Calculated properties

Calculations on Mg(Ag) in orthorhombic La4Pt3Ag in Pmm2, No. 25 (on 1 of 4 sublattice sites) with r2SCAN+D3(BJ)-ATM yield an electronic density of states near the Fermi level (within about 0.4 eV) of 0.784 states/eV per atom.
Calculations on a freestanding sheet of ordered Hf0.8Zr0.2Se1.6Te0.4 with GGA-PBEsol yield a unit-cell edge length a of 3.716 angstrom, a lattice constant b of 16.39 angstrom and a separation of the outermost nuclei along the surface normal of 3.740 angstrom.
With r²SCAN, we obtain for a (110)-oriented monoclinic Sr2In3Bi2 surface in C2/m, No. 12 (14.2 Å thick layer) a computed bandgap of 0.0 eV.
Calculations on Li substituting for In in corundum-type In2O3 in R-3c (3.57% Li) with HISS yield a computed widest gap in the density of states around EF of 1.703 eV, a computed HOMO-LUMO gap of 1.074 eV, a M_tot per cell of 2 μ_B and a largest local spin magnetic moment μ_spin of 0.615 μ_B. Measurements on undoped In2O3 (corundum type, R-3c) find a band gap of 3.0 eV (approximate).
Calculations on a (11-20)-oriented hexagonal SrPdSb surface in P-6m2, No. 187 (11.3 Å thick layer) with TASK yield an electronic density of states near the Fermi level (within about 0.2 eV) of 0.518 states/eV per atom.
With r²SCAN, we obtain for a (110)-oriented monoclinic Ca2Cr3O8 surface in C2/m, No. 12 (15.3 Å thick layer) a conduction band minimum below the vacuum level of 4.6 eV.
Calculations on a (001) film of VMo (about 12 Å thick ({100} on the underlying cubic axes), with W for the outermost Mo) with HSE yield a vacuum work function of 4.4 eV.
Calculations on a neutral Co vacancy in CoCuAl2 in Fm-3m (32-atom cell) with GGA-PBEsol yield an electronic density of states near the Fermi level (within about 0.4 eV) of 0.490 states/eV per atom.
Calculations on N(O) in rutile-type RuO2 (N doping level: 6.25%) with r²SCAN yield an electronic density of states near the Fermi level (within about 0.4 eV) of 0.594 states/eV per atom.
With PET-OMat-S (machine-learned potential), we obtain for a neutral Ge vacancy in Sc4InGeC2 in P-6m2 (32-atom cell, from the pure elements) a defect formation enthalpy ΔHf of 1.3 eV.
Calculations on monoclinic ordered Mg0.5Cd0.5Te0.5Se0.5 in Cc, No. 9 with r²SCAN yield a S-wave velocity of the polycrystalline material of 1.803 km s⁻¹ and a Debye temperature derived from elastic moduli of 192.4 K.
With r2SCAN+SOC, we obtain for Nb(Hf) (6-fold site) in cubic Hf2Rh in Fd-3m, No. 227 (on 1 of 16 sublattice sites) (remark: doubtful: it includes the strain energy of another functional's geometry) a substitution energy of 0.7 eV.
Calculations on Ga substituting for Ge in MgGeAs2 in I-42d (1 in 8) with PBEsol+D3(BJ) yield a computed widest gap in the density of states around EF of 0.739 eV and a computed HOMO-LUMO gap of 0.000 eV.
With AM05, we obtain for Sc2AuAg3 in P4mm an electronic density of states near the Fermi level (within about 0.4 eV) of 0.413 states/eV per atom.
With r²SCAN, we obtain for the (111) surface of AuCu3-type YSn3 in Pm-3m (8.0 Å film) a mean nearest-neighbor separation of 3.203 angstrom, a slab thickness between the outermost nuclei of 5.592 angstrom and a closest atom–atom distance of 3.131 angstrom.
With HSE, we obtain for orthorhombic ZrTi2GeO8 in C222, No. 21 a computed widest gap in the density of states around EF of 4.060 eV and a computed HOMO-LUMO gap of 4.060 eV.
Calculations on Nb(Ta) in trigonal TaPt2Se6 in P-3m1, No. 164 (on 1 of 4 sublattice sites) with PET-OMat-S (machine-learned potential) (remark: doubtful: it includes the strain energy of another functional's geometry) yield a substitution energy of -0.1 eV.
Calculations on monoclinic MnSn4Te2Se3 in Cm, No. 8 with HSE yield a largest local spin magnetic moment μ_spin of 4.521 μ_B.
Calculations on Mn2Cr3GaS8 in R-3m with GGA-PBEsol yield a unit-cell edge length a of 6.985 angstrom and a cell parameter along the c axis of 17.36 angstrom.
Calculations on Ni(Ir) in monoclinic TiIrAu in C2/m, No. 12 (on 1 of 12 sublattice sites) with GGA-PBEsol yield a substitution energy of 0.4 eV.
Calculations on a (100)-oriented tetragonal SrAu2Ag2 surface in I4/mmm, No. 139 (6.2 Å thick layer) with GGA-PBEsol yield a vacuum work function of 3.6 eV.
With r²SCAN, we obtain for a (001)-oriented tetragonal Ag8Sn surface in I4/mmm, No. 139 (8.1 Å thick layer) a specific surface energy of 0.9 J/m².
With PET-OMat-S (machine-learned potential), we obtain for orthorhombic ordered Zr0.5Ti0.5CoGe in Pmn21, No. 31 a G_Hill of 76.45 GPa, a VRH Young's modulus of 196.7 GPa, a maximum phonon frequency at Γ (simulation cell) of 295.5 cm-1, a ΔE_mix vs. Pnma ZrCoGe and Pnma TiCoGe of 13.62 meV/atom, a Poisson's ratio (Voigt–Reuss–Hill average) of 0.286 and an isotropic aggregate VP of 5.824 km s⁻¹.
With r²SCAN, we obtain for triclinic SrNi10Au2B6 in P1, No. 1 (short dopant–dopant distance) an electronic density of states near the Fermi level (within about 0.4 eV) of 0.430 states/eV per atom and an energy change ΔE on forming the pair from isolated defects of -0.082 eV.